First-principles data

Q: What does r2SCAN+rVV10 give for C<sub>8</sub>H<sub>10</sub>N<sub>2</sub>O<sub>7</sub>S (space group P-1)?
A: The energy above the ground-state hull is 144 meV/atom, the atomisation energy per atom is 4.82 eV/atom and the mass per unit volume is 1.72 g/cm^3.